Computed values

Formula & System & Functional & Remark & Segregation energy ΔE$_{seg}$ from a bulk Ag substitutional site (negative if bound) [eV] \\
\hline
S at the Σ5 (210)[001] symmetric tilt grain boundary in fcc Ag & substituting for Ag 2.2 Å from the boundary plane, one solute atom per 0.75 nm² & r²SCAN & this method missed its lab check & -0.43 \\